{"compound": "Ir2SbAsTe2", "space_group": "Pm", "method": "HSE", "ΔE_mix vs. Pmn21 IrAsTe and Pmn21 IrSbTe [meV atom⁻¹]": 25.09}